When the Mo_W defect in Ti2WC2 in #160 (14.3% Mo doping) is calculated with r²SCAN+SOC, the electronic density of states near the Fermi level (within about 0.4 eV) is 0.283 states/eV per atom. We ran r2SCAN on Fe substituting for Ru in RuCuO4 in Pnc2 (1 in 4) (remark: doubtful: the cells may be in different spin or electronic states, so their differences needn't come from the stated change) and found that its electronic density of states near the Fermi level (within about 0.4 eV) is 0.380 states/eV per atom, its DOS spin polarization near E_F is 1.81 % and its total spin moment per cell is 0.786 μ_B.